Computed values

Crystal, Symmetry, System, Functional, Remark, q (only stable state) [e]
zinc-blende gallium arsenide, #216, point defect Te_As, HSE06, shallow levels aren't counted, 1